DFT results

Crystal, Space group, Functional, Eg^dir − Eg (DD-r2SCANH) [eV]
Ca7Se6Cl2, "P4/mmm, #123", DD-r²SCANH with spin-orbit coupling, 0.00